Simulation summary

Within r2SCAN+rVV10, C2H6AlCl3Se (#57) is found to have a nearest neighbours (C–H) of 1.09 Å, a nearest neighbours (C–Se) of 1.95 Å and a nearest neighbours (Al–Cl) of 2.13 Å. KAsF6 (R-3m) was studied in hybrid DFT (HSE06), where its calculated band gap equals 7.96 eV. Within r2SCAN+rVV10, KPuSe4 (#125) is found to have a band centre from the valence band top (filled shells, Se 4p) of -2.90 eV. Al2SnS4 (#66) was studied in DFT (r2SCAN), where its electron mass (along b) equals 0.50 m_e, its electron mass (along c) equals 0.51 m_e and its electron mass (along a) equals 4.7 m_e. Na(NH3)I (#11) was studied in r2SCAN+rVV10 shifted to the HSE06 gap, where its refractive index at 589 nm (at 28° from c) equals 1.71, its refractive index at 589 nm (along b) equals 1.74 and its refractive index at 589 nm (at 41° from a) equals 1.75. Mg3Au2Al (#71) was studied in DFT (r2SCAN), where its elastic constant (C44) equals 30.7 GPa, its elastic constant (C55) equals 36.2 GPa and its elastic constant (C66) equals 37.8 GPa. Within r2SCAN+rVV10, DySb (Pm-3m) is found to have a unscreened plasma energy of free electrons of 4.01 eV, a lowest plasmon of 15.40 eV, a sunlight absorbed by an opaque piece of 48 %, a daylight through a 10 nm film of 38 % and a mean interband ε2 from 800 to 2500 nm of 24. Within r2SCAN+rVV10, PbSn2As2 (#166) is found to have a formation energy of -0.10 eV/atom. Within r2SCAN+U+rVV10, MnICl3 (P21/c) is found to have a states at the Fermi level of 0.28 per eV per atom. YSc2Rh9 (#166) was studied in DFT (r2SCAN), where its nearest neighbours (Rh–Rh) equals 2.56 Å, its nearest neighbours (Sc–Rh) equals 2.94 Å and its nearest neighbours (Y–Rh) equals 2.97 Å. Within DFT (r2SCAN), HfZr2Ni4Sb4 (#121) is found to have an electrons per atom (filled shells, Hf 5d) of 3.1, a band centre from the valence band top (filled shells, Hf 5d) of -2.36 eV, an electrons per atom (filled shells, Zr 4d) of 3.2, a band centre from the valence band top (filled shells, Zr 4d) of -2.35 eV, an electrons per atom (filled shells, Ni 3d) of 8.9 and a band centre from the valence band top (filled shells, Ni 3d) of -1.91 eV. Within DFT (r2SCAN), Rb3Pa2H2O5 (#139) is found to have an electrons per atom (filled shells, O 2p) of 4.7, a band centre from the Fermi level (filled shells, O 2p) of -5.20 eV, an electrons per atom (filled shells, H 1s) of 1.4 and a band centre from the Fermi level (filled shells, H 1s) of -3.84 eV.